First-principles data

K2RuO4 in Pnma was studied in HSE06, where its spin-alignment-induced bandgap narrowing in HSE06 equals 0.21 eV and its HSE06 band gap in the ferromagnetic state equals 2.42 eV.